Computed values

We ran optB88-vdW//rev-vdW-DF2 on the reaction MoH2(Cp)* → MoH(Cp)* + H* on Mo/Si-terminated tetragonal MoSi2(110) (remark: this method puts whole depositions too far uphill) and found that its Δ<sub>r</sub>E for separately adsorbed species is -0.17 eV.
When the ligand redistribution MoOF<sub>4</sub>(g) + TiCl<sub>4</sub>(g) → MoOClF<sub>3</sub>(g) + TiCl<sub>3</sub>F(g) is calculated with transition-state theory with Eckart tunneling on r2SCAN-D4//ωB97X-D3(BJ) (remark: not checked against measurements; part of the path wasn't followed, so the barrier may be higher), the base-10 logarithm of the limiting high-pressure rate constant k<sub>∞</sub> in cm³ molecule⁻¹ s⁻¹ at 100 °C is -17.6, the base-10 logarithm of the limiting high-pressure rate constant k<sub>∞</sub> in cm³ molecule⁻¹ s⁻¹ at 200 °C is -16.9, the base-10 logarithm of the limiting high-pressure rate constant k<sub>∞</sub> in cm³ molecule⁻¹ s⁻¹ at 300 °C is -16.4 and the base-10 logarithm of the limiting high-pressure rate constant k<sub>∞</sub> in cm³ molecule⁻¹ s⁻¹ at 400 °C is -16.1.
When interstitial Fe in ferroelectric LiTaO3 (R3c) is calculated with DD-RSH-CAM (remark: a lower state may be missing; less sure for a partly filled d or f shell; an unsure finite-size correction; the carriers may be the host's own; a charge may not be stable; the guest may have taken a host atom's site; this method missed its lab check), the (6+/5+) transition level above the valence band is 0.40 eV and the (6+/5+) transition level below the conduction band is 6.14 eV.
We ran rev-vdW-DF2 on the reaction IrF6* → IrF5* + F* on Ir(211) precovered with 11.0 F per nm² (1.09 nm² cell) (remark: this method missed its lab check on clean surfaces' barriers; the barrier may be too high, as the path starts above the reactants' lowest state; the layer rearranges into a higher form than its reference, and a lower one may exist; a lower path, on which other bonds change too, may exist) and found that its transition-state energy referenced to the vapor-phase reactant is 0.31 eV.
We ran ωB97X-D3(BJ) on the reactant complex of the gas-phase abstraction Al(CH3CH(CH3)O)(CH3)2 + O → Al(CH3CH(CH2)O)(CH3)2 + OH (triplet) and found that its distance between the C and H atoms whose bond is broken in the reaction is 1.10 Å, its C-H MBO (bond broken on reaction) is 0.95, its d(O–H) for the bond formed by the reaction is 2.68 Å and its O-H MBO (bond formed on reaction) is 0.00.
When a Zn atom (neighbours O at 2.06, 2.08, 2.10 and 2.12 Å; H at 1.72 Å; nearest metal Zn at 2.93 Å; 1.72 Å from the defect) at an O vacancy with one H 2.9 Å away (charge -1; as H on metal; the missing O was bonded to 4 Zn; the metals nearest to the vacant site are Zn at 1.5 Å, Zn at 1.6 Å, Zn at 1.8 Å, Zn at 2.3 Å and Zn at 3.2 Å) in a-In-Zn-O (cation ratio In:Zn = 1:2) is calculated with r2SCAN (remark: not checked against measurements; a learned potential made the glass; it may ionize in a larger cell; metals trap two of the electrons, and in HSE06 such forms are almost never as stable as charge +1; without the cell's charged background, about 0.2 eV higher per unit of positive charge; with the core hole its sign may differ), the initial-state Zn 1s core-level shift (CLS) from the mean Zn binding energy in the defect-free film is -0.11 eV and the Zn 1s binding energy shift in the initial-state approximation, relative to the same atom without the defect is -0.07 eV.
When Ag on Al's site in alpha-Al2O3 (R-3c) (charge +1, spin 1/2, about C1 symmetry, nucleus: O with 3 Al at 1.91 to 2.06 Å and 1 Ag at 2.00 Å, 2.0 Å from the atom with the most spin) is calculated with DD-PBE0 on HSE06 geometries, the isotropic hyperfine parameter a for ¹⁷O is -13.1 MHz, the electron–nuclear dipolar coupling constant T for ¹⁷O (A∥ = A<sub>iso</sub> + 2T) is -7.33 MHz, the C<sub>Q</sub>(¹⁷O) is -7.13 MHz and the spin density integrated over the atom's Voronoi cell is 0.036 electrons.
When an R-type WGe<sub>2</sub>N<sub>4</sub> bilayer with AbBcBbA BcCaCcB stacking (sites lettered from the bottom, anions in capitals) is calculated with optB86b-vdW (remark: not checked against measurements), the VBM energy with the top-side vacuum level set to zero is -5.343 eV and the E<sub>CBM</sub> − E<sub>vac</sub> (top side) is -4.188 eV.
We ran r2SCAN+rVV10 on rescaled rev-vdW-DF2 geometries on subsurface interstitial B under the Si/Ti-terminated Ti5Si3(0001) surface (2.1 B atoms/nm², most stable site 2.15 to 4.3 Å deep) (remark: the same calculation in rev-vdW-DF2 missed its lab check on pure metals; the slab may have a lower magnetic state) and found that its absorption energy of B relative to BH<sub>3</sub>(g) − 3/2 H<sub>2</sub>(g) (negative = exothermic) is -2.27 eV and its relative energy vs. surface B is -1.90 eV.
We ran rev-vdW-DF2 on Ni(CH2CHCH)Cp adsorbed on Al-terminated NiAl(100) and found that its d<sub>min</sub>(Ni–Al), adsorbate Ni to surface Al is 2.32 Å, its shortest Ni_ads–Ni_surf distance is 2.76 Å, its d<sub>min</sub>(C–Al), adsorbate C to surface Al is 1.97 Å, its maximum C-C bond length within the adsorbate is 1.57 Å and its longest Ni-C bond length in the adsorbate is 2.33 Å.
We ran HSE06 on H interstitial near the amorphous Al<sub>2</sub>O<sub>3</sub>/amorphous SiO<sub>2</sub> interface (3.6 Å into the amorphous SiO2 from interface 1, bonded to 1 O at charge +1, bonded to 1 Si at charge -1) (remark: one site in one model; its depth differs with its charge) and found that its total spin magnetisation in charge state +1 is 0.00 μB, its closest-neighbor bond length of the H atom, to O, charge state +1 is 0.994 Å and its intrinsic atomic orbital (IAO) partial charge of H in charge state +1 is 0.40 e.
When a Ru atom (bonded to 4 O, and to N of the surface) of intact adsorbed RuO4 on distorted, bare (100) slab of cubic TaN (coverage 0.65 per nm²) is calculated with r2SCAN on r2SCAN+rVV10 geometries (remark: the thin slab distorts; the surface is metastable, as it has a lower form; partly dissociated, with a bond stretched by over 18%; may be in another magnetic state; a bond of the surface opens), the atoms-in-molecules (AIM) charge on Ru in the ground state is 0.75 e, the atoms-in-molecules (AIM) charge on Ru with the core vacancy present and its charge counted is 0.53 e and the Bader electrons gained by the adsorbate upon core-hole creation (overestimates the charge transfer) is 1.01.